Simulation summary

PBEsol+D3 gives tetragonal Cu₂CaGeS₄ (space group I4̄2m) an orientationally averaged effective hole mass (harmonic average) of 0.846 mₑ.

SOGGA gives monoclinic KRb₃AuICl₂ (space group Pm) (remark: doubtful) an orientationally averaged effective hole mass (harmonic average) of 2.232 mₑ.

LDA gives RbHg2InSe4 (space group I222) (remark: doubtful) an orientationally averaged effective hole mass (harmonic average) of 3.037 mₑ.

MGGAC predicts that monoclinic InB₃N₄ (space group Pm) has an orientationally averaged effective hole mass (harmonic average) of 0.437 mₑ.

HLE17 predicts that triclinic CaC₂N₂SeS (space group P1̄) (remark: doubtful) has an orientationally averaged effective hole mass (harmonic average) of 4.360 mₑ.

GGA-PBEsol predicts that CsNa5H4F2 (space group Cmmm) has an orientationally averaged effective hole mass (harmonic average) of 0.986 mₑ and a highest Γ-point phonon frequency of the simulation cell of 1019 cm-1.

AM05 predicts that CsRbHgO2 (space group I4mm) has an orientationally averaged effective hole mass (harmonic average) of 1.671 mₑ.

LDA gives orthorhombic Al₅NP₃As (space group Imm2) (remark: doubtful) an orientationally averaged effective hole mass (harmonic average) of 0.342 mₑ.

LDA gives monoclinic PbCd₃Te₄ (space group Cm) an orientationally averaged effective hole mass (harmonic average) of 0.454 mₑ.

TASK predicts that rhombohedral BaPb₂I₆ (space group R3̄m) has an orientationally averaged effective hole mass (harmonic average) of 2.083 mₑ.

HSE12 gives rhombohedral Mg₂Ga₂O₅ (space group R3m) (remark: doubtful) an orientationally averaged effective hole mass (harmonic average) of 2.348 mₑ.

GGA-PBEsol gives tetragonal Ag₂CaSnS₄ (space group I4̄2m) (remark: doubtful) an orientationally averaged effective hole mass (harmonic average) of 0.712 mₑ.